Computed values

compound	case	theory	remark	result
AlN (0001) face covered with adsorbed hydrogen	reaction NH3(g) + H* → NH2* + H2(g) (exchange with a surface group; the molecule's H atom bonds to the surface group's H atom, and the rest of the molecule stays on the surface) at a surface Al atom, θ_H = 0.75 ML, cell area 1.00 nm²	rev-vdW-DF2//r2SCAN+rVV10	not checked against measurements	surface reaction barrier from the adsorbed reactant, E_act 1.40 eV; saddle-point energy relative to the separated reactants -1.12 eV; ΔE‡_rev (adsorbed products) 0.66 eV
reaction Ru(C6H6)(chd)* → Ru(cyclo[CH2CHCHCHCHCH])(C6H6)* + H* on Ru(10-15)	chd: 1,3-cyclohexadiene	harmonic transition-state theory on rev-vdW-DF2	this method missed its lab check on barriers; DFT didn't follow the whole path	log10(k1/s⁻¹), forward step, T = 200 °C 8.7; log10(k1/s⁻¹), forward step, T = 300 °C 9.4; log10(k1/s⁻¹), forward step, T = 400 °C 9.9; log10(k_rev/s⁻¹) at 300 °C, per site at unit coverages -9.1; reactive sticking coefficient at 300 °C (log10) 0.0